{"formula": "Ta3W5", "sg": "P4/mmm", "xc": "r2SCAN", "remark": "metallic, and in good metals electrons carry most of the heat", "electronic thermal conductivity by Wiedemann Franz at 300 K [W/(m K)]": 150, "bulk over shear modulus": 2.41, "longitudinal sound speed [km/s]": 4.81, "transverse sound speed [km/s]": 2.49, "mean sound speed [km/s]": 2.79, "Debye temperature [K]": 325, "minimum lattice thermal conductivity [W/(m K)]": 0.84}